DFT results

## LiAgF4 [P2_1/c], +4.5% strain applied along the [100] axis
DFT (PBEsol) results
maximum first-shell Ag–neighbour separation r_max: 1.933 Å
average lateral strain: -1.378 %

## Ag4CuAl5 [P-6m2], 1.5 GPa
EAM (force field) results
remark: doubtful: it relaxed to a cell whose proportions differ from the given one's by over 8%
cell volume per atom: 16.1 Å³ per atom